Calculated properties

Ge1 In2 O7 Si1 (space group Cm) by PBEsol (remark: without LO-TO splitting) → ω_max(Γ) 1055 cm-1
C1 Ge3 Si2 Sn2 (space group Cmm2) by SevenNet-l3i5 (machine-learned potential) → shear modulus (VRH average) 25.41 GPa, Young's modulus E in the Hill approximation 67.88 GPa, ν_H 0.336, empirically estimated Vickers hardness 3.837 GPa, speed of sound (longitudinal, polycrystalline) 4.558 km s⁻¹, isotropic aggregate V_S 2.267 km s⁻¹